Simulation summary

With r2SCAN ΔSCF, we obtain for a Zn atom (neighbours O at 1.95, 1.96 and 2.03 Å; H at 1.70 Å; nearest metal Zn at 2.68 Å; 1.7 Å from the defect) at interstitial H (charge -1; as H on metal; nearest metals Zn at 1.7 Å, In at 1.9 Å, Zn at 2.5 Å, In at 2.9 Å and Zn at 3.2 Å) in amorphous phase of In-Ga-Zn-O with 1:1:4 cation stoichiometry (remark: not checked against measurements; a learned potential made the glass; usually not the lowest form at this charge; without the cell's charged background, about 0.2 eV higher per unit of positive charge) a Zn 2p binding energy relative to the average for zinc in the defect-free film of 0.48 eV.
Calculations on a Zn atom (neighbours O at 1.98, 2.05, 2.08 and 2.09 Å; H at 1.75 Å; nearest metal Ga at 3.03 Å; 1.75 Å from the defect) at interstitial H (charge -1; as H on metal; nearest metals Zn at 1.8 Å, In at 1.9 Å, Ga at 2.6 Å, Zn at 2.7 Å and Ga at 3.4 Å) in amorphous InGaZnO$_4$ with a low mass density of 5.53 g cm⁻³ with LAK ΔSCF on r2SCAN geometries (remark: not checked against measurements; a learned potential made the glass; usually not the lowest form at this charge; without the cell's charged background, about 0.2 eV higher per unit of positive charge) yield a Zn 2p binding energy relative to the average for zinc in the defect-free film of 0.11 eV.
With r2SCAN ΔSCF, we obtain for a Zn atom (neighbours O at 1.93, 1.96, 1.99 and 2.00 Å; nearest metal Zn at 2.94 Å; 2.61 Å from the defect) at interstitial H (charge +1; as a hydroxyl; nearest metals Zn at 2.6 Å, In at 2.8 Å, Zn at 2.8 Å, In at 2.9 Å and Ga at 3.0 Å) in amorphous phase of In-Ga-Zn-O with 5:1:3 cation stoichiometry (remark: not checked against measurements; a learned potential made the glass; includes a lasting rearrangement of the glass; without the cell's charged background, about 0.2 eV higher per unit of positive charge) a Zn 2p binding energy relative to the average for zinc in the defect-free film of 0.16 eV.
With HSE06 ΔSCF on r2SCAN geometries, we obtain for a Zn atom (with a share of the trapped electrons; neighbours O at 1.92, 2.03 and 2.11 Å; nearest metal In at 2.56 Å; 1.76 Å from the defect) at an O vacancy holding one H (charge -1; as H on metal; the missing O was bonded to 2 In and 2 Zn; nearest metals Zn at 1.8 Å, In at 2.0 Å, Zn at 2.3 Å, In at 2.7 Å and In at 3.7 Å) in amorphous phase of In-Ga-Zn-O with 5:1:6 cation stoichiometry (remark: not checked against measurements; a learned potential made the glass; it may ionize in a larger cell; metals trap two of the electrons, and in HSE06 such forms are almost never as stable as charge +1; without the cell's charged background, about 0.2 eV higher per unit of positive charge) a Zn 2p binding energy relative to the average for zinc in the defect-free film of -0.28 eV.
With LAK ΔSCF on r2SCAN geometries, we obtain for a Zn atom (neighbours O at 1.88, 1.92, 2.07 and 2.17 Å; nearest metal In at 2.89 Å) in amorphous phase of In-Ga-Zn-O with 2:1:2 cation stoichiometry (melt-quench model no. 1, without defects) (remark: not checked against measurements; a learned potential made the glass) a Zn 2p binding energy relative to the average for zinc in the defect-free film of -0.06 eV.
With r2SCAN ΔSCF, we obtain for a Zn atom (neighbours O at 1.96 and 1.96 Å; H at 1.62 and 1.72 Å; nearest metal Zn at 2.75 Å; 1.62 Å from the defect) at an O vacancy holding two H (charge 0; as two H on metals; the missing O was bonded to 4 Zn; nearest metals Zn at 1.7 Å, Zn at 1.8 Å, Zn at 2.8 Å, Zn at 2.9 Å and Zn at 3.7 Å) in amorphous Ga-Zn-O with Ga:Zn = 1:5 (remark: not checked against measurements; a learned potential made the glass) a Zn 2p binding energy relative to the average for zinc in the defect-free film of 0.60 eV.
Calculations on a Zn atom (neighbours O at 1.96, 2.03, 2.03 and 2.04 Å; nearest metal Zn at 3.12 Å) in amorphous phase of In-Ga-Zn-O with 3:1:1 cation stoichiometry (melt-quench model no. 4, without defects) with r2SCAN ΔSCF (remark: not checked against measurements; a learned potential made the glass) yield a Zn 2p binding energy relative to the average for zinc in the defect-free film of 0.10 eV.
Calculations on a Zn atom (with a share of the trapped electrons; neighbours O at 1.97 and 2.02 Å; nearest metal In at 2.72 Å; 1.66 Å from the defect) at an O vacancy (charge 0; the missing O was bonded to 1 In, 1 Ga and 1 Zn; nearest metals Zn at 1.7 Å, In at 2.0 Å, Ga at 2.6 Å, Zn at 3.2 Å and Ga at 3.6 Å) in amorphous phase of In-Ga-Zn-O with 1:3:2 cation stoichiometry with r2SCAN ΔSCF (remark: not checked against measurements; a learned potential made the glass) yield a Zn 2p binding energy relative to the average for zinc in the defect-free film of 0.04 eV.
With HSE06 ΔSCF on r2SCAN geometries, we obtain for a Zn atom (neighbours O at 1.98, 2.04 and 2.09 Å; H at 1.68 Å; nearest metal Zn at 2.98 Å; 1.6 Å from the defect) at an O vacancy holding one H (charge +1; as H on metal; the missing O was bonded to 2 Ga and 2 Zn; nearest metals Zn at 1.6 Å, Zn at 1.9 Å, Ga at 3.1 Å, Zn at 3.1 Å and Ga at 3.2 Å) in amorphous Ga-Zn-O with Ga:Zn = 1:1 (remark: not checked against measurements; a learned potential made the glass; includes a lasting rearrangement of the glass; without the cell's charged background, about 0.2 eV higher per unit of positive charge) a Zn 2p binding energy relative to the average for zinc in the defect-free film of 0.29 eV.
Calculations on N$_{\mathrm{O}}$-H$_{\mathrm{i}}$ in B4 zinc(II) oxide (charge 0, atom: Zn with 3 O at 1.98 to 1.99 Å and 1 N at 2.02 Å, 2.0 Å from the defect) with PBEsol ΔSCF on r2SCAN geometries (remark: such values missed their lab check, which had only other elements) yield a Zn 2p core-level shift (CLS) referenced to the ideal bulk crystal of 0.22 eV.
Calculations on a Zn atom (neighbours O at 1.92, 1.93 and 2.04 Å; H at 1.70 Å; nearest metal Zn at 2.94 Å; 1.7 Å from the defect) at an O vacancy holding two H (charge 0; as two H on metals; the missing O was bonded to 2 In and 2 Zn; nearest metals Zn at 2.1 Å, Zn at 2.2 Å, In at 2.2 Å, In at 2.5 Å and Zn at 3.5 Å) in amorphous phase of In-Ga-Zn-O with 1:1:2 cation stoichiometry with r2SCAN ΔSCF (remark: not checked against measurements; a learned potential made the glass) yield a Zn 2p binding energy relative to the average for zinc in the defect-free film of -0.15 eV.
With r2SCAN ΔSCF, we obtain for a Zn atom (neighbours O at 1.92, 2.01, 2.05, 2.12 and 2.32 Å; nearest metal Zn at 3.03 Å; 2.64 Å from the defect) at interstitial H (charge +1; as a hydroxyl; nearest metals Zn at 2.3 Å, Zn at 2.6 Å, Zn at 2.7 Å, In at 2.8 Å and In at 2.8 Å) in amorphous In-Ga-Zn oxide (In:Ga:Zn = 4:2:3) (remark: not checked against measurements; a learned potential made the glass; without the cell's charged background, about 0.2 eV higher per unit of positive charge) a Zn 2p binding energy relative to the average for zinc in the defect-free film of -0.01 eV.
With r2SCAN ΔSCF, we obtain for a Zn atom (neighbours O at 1.92, 1.98 and 2.00 Å; H at 1.71 Å; nearest metal Zn at 2.85 Å; 1.71 Å from the defect) at an O vacancy holding one H (charge +1; as H on metal; the missing O was bonded to 4 Zn; nearest metals Zn at 1.8 Å, Zn at 1.8 Å, Zn at 2.4 Å, Zn at 2.9 Å and Zn at 3.1 Å) in amorphous In-Zn-O with In:Zn = 1:5 (remark: not checked against measurements; a learned potential made the glass; without the cell's charged background, about 0.2 eV higher per unit of positive charge) a Zn 2p binding energy relative to the average for zinc in the defect-free film of 0.03 eV.
Calculations on a Zn atom (neighbours O at 1.92, 1.95 and 1.99 Å; H at 1.61 Å; nearest metal Zn at 2.50 Å; 1.61 Å from the defect) at an O vacancy holding one H (charge +1; as H on metal; the missing O was bonded to 1 In and 3 Zn; nearest metals Zn at 1.7 Å, In at 2.1 Å, Zn at 2.2 Å, Zn at 2.5 Å and Zn at 3.1 Å) in amorphous In-Zn-O with In:Zn = 1:3 with LAK ΔSCF on r2SCAN geometries (remark: not checked against measurements; a learned potential made the glass; without the cell's charged background, about 0.2 eV higher per unit of positive charge) yield a Zn 2p binding energy relative to the average for zinc in the defect-free film of 0.16 eV.
Calculations on a Zn atom (bonded to 4 O at 1.90 to 2.29 Å; 2.2 Å from the defect's centre; 3.3 Å into the amorphous In3GaZn2O8 from the interface) at an O vacancy (charge +2; 2.8 Å into the amorphous In3GaZn2O8 from the interface) in a stack of amorphous In$_3$GaZn$_2$O$_8$ with an amorphous Al$_2$O$_3$ overlayer with HSE06 ΔSCF (remark: atoms' shifts narrowly missed their lab check; one small model of the interface; includes a wider rearrangement of the stack; atoms move off their sites) yield a Zn 2p binding energy shift with respect to the same atom without the defect of 1.09 eV.
Calculations on a Zn atom (neighbours O at 1.92, 1.94 and 2.01 Å; H at 1.67 Å; nearest metal Zn at 2.98 Å; 1.67 Å from the defect) at interstitial H (charge -1; as H on metal; nearest metals Zn at 1.7 Å, Ga at 1.9 Å, Zn at 2.6 Å, Ga at 2.9 Å and In at 3.0 Å) in amorphous In-Ga-Zn oxide (In:Ga:Zn = 1:2:1) with LAK ΔSCF on r2SCAN geometries (remark: not checked against measurements; a learned potential made the glass; usually not the lowest form at this charge; includes a lasting rearrangement of the glass; without the cell's charged background, about 0.2 eV higher per unit of positive charge) yield a Zn 2p binding energy relative to the average for zinc in the defect-free film of -0.34 eV.
With r2SCAN ΔSCF, we obtain for a Zn atom (neighbours O at 1.96, 1.97, 1.97 and 1.98 Å; nearest metal In at 2.94 Å; 2.2 Å from the defect) at an O vacancy (charge +2; the missing O was bonded to 2 In and 1 Zn; nearest metals In at 2.1 Å, Zn at 2.2 Å, In at 2.3 Å, Zn at 2.9 Å and In at 2.9 Å) in amorphous In-Zn-O with In:Zn = 1:1 (remark: not checked against measurements; a learned potential made the glass; without the cell's charged background, about 0.2 eV higher per unit of positive charge) a Zn 2p binding energy relative to the average for zinc in the defect-free film of 0.21 eV.